Formula, System, Method, Remark, d_min(Ta–Ta) [Å], Largest bond length d(Ta–Ta) [Å], Ta–C(ads) bond length [Å], Ta–F(ads) bond length [Å]
adsorbate-free Ta(110), "surface Ta atom (bonded to 10 Ta, and to C and F of the adsorbate; 0.1 Å above the adsorbate-free surface's top heavy atom; one of 3 alike) beside reacted hexafluorobutadiene (split into 4 × F (on Ta) and C4F2 (on Ta)), adsorbate coverage of 0.81 per nm²", r2SCAN+rVV10, other products may be lower, 2.83, 3.33, 2.21, 2.25